Compound, Theory, Result
P3121 tellurium(10-10)/Pnnm iron diselenide (101), r2SCAN+rVV10, work of separation W_sep 0.45 J/m2; shortest distance across the interface 2.56 Å; interface dipole -0.22 eV
P63/mmc Ta2GaC(0001)/P63/mmc Ti2GaC(0001), r2SCAN+rVV10, work of separation W_sep 5.58 J/m2; shortest distance across the interface 2.95 Å; contact potential difference 0.29 eV